Computed values

With r2SCAN ΔSCF, we obtain for the F–Hf complex (Fᵢ–Hf_Si) in α-quartz SiO₂ in P3₂21 (charge -1, atom: F with 1 Hf at 2.00 Å and 3 O at 2.48 to 2.56 Å, part of the defect) (remark: such values missed their lab check, which had only other elements) a F 1s binding energy minus that of fluorine substituting for oxygen in charge state +1 of -7.66 eV, an initial-state contribution to the F 1s core-level shift relative to substitutional F on the O site in charge state +1 of -7.02 eV and a final-state contribution to the F 1s core-level shift relative to F on the O site in charge state +1 of -0.64 eV.

With PBEsol ΔSCF on r2SCAN geometries, we obtain for the F–P complex (Fᵢ–P_N) in wurtzite GaN (charge -1, atom: F with 3 Ga at 1.95 to 2.13 Å, 5 N at 2.34 to 2.47 Å and 1 P at 2.37 Å, part of the defect) (remark: such values missed their lab check, which had only other elements) a F 1s binding energy minus that of fluorine substituting for nitrogen in charge state +2 of -3.52 eV.

With PBEsol ΔSCF on r2SCAN+rVV10 geometries, we obtain for an F atom (bonded to Al of the surface; one of 2 alike) of reacted ClF3 (split into Cl (on Al and Ni) and 3 × F (on Al)) on bare NiAl(110) (coverage 1.08 per nm²) (remark: not checked against measurements; other products may be lower) a F 1s XPS chemical shift (work function of the adsorbate-free surface added) from the average of the chemically distinct F atoms bonded to Cl in gas-phase ClF₃ of -4.98 eV.

With PBEsol ΔSCF on r2SCAN+rVV10 geometries, we obtain for an F atom (bonded to S, and to Hf of the surface) of intact adsorbed SF6 on hydroxylated m-HfO₂(-111) slab with 2.3 singly coordinated and 2.3 bridge-bonded OH groups per nm² of surface (coverage 0.76 per nm²) (remark: not checked against measurements; less sure, as electrons probably drifted into a level that the hole pulls down) an E_B(F 1s) − E_B(F 1s, F bonded to S in SF₆ gas) of -1.15 eV.